Calculated properties

With transition-state theory on HSE06-D3(BJ)//r²SCAN+rVV10 with a ωB97M-V cluster correction, we obtain for the reaction O-WCl4* + H2O2 → O-WCl3(OOH)* + HCl (co-reactant's ligand exchange; following O-H* + WCl5 → O-WCl4* + HCl; the grafted W is bonded to one O and one OH of the surface) on α-cristobalite SiO2(101) with 4.9 single silanols per nm² (1.63 nm² cell) (remark: r2SCAN+rVV10 missed its lab check on barriers; a lower path may exist; the saddle may be that of another motion) a log₁₀ of the rate of crossing the barrier from the gas, per free site, in s⁻¹, at p = 1 Torr and T = 300 °C of 2.2, a log₁₀ of the rate of crossing the barrier from the gas, per free site, in s⁻¹, at p = 1 Torr and T = 400 °C of 2.2, a log10 k (s⁻¹) for barrier crossing from the adsorbed state, 100 °C of -1.6, a log10 k (s⁻¹) for barrier crossing from the adsorbed state, 200 °C of 1.7, a log10 k (s⁻¹) for barrier crossing from the adsorbed state, 300 °C of 3.8 and a log10 k (s⁻¹) for barrier crossing from the adsorbed state, 400 °C of 5.3.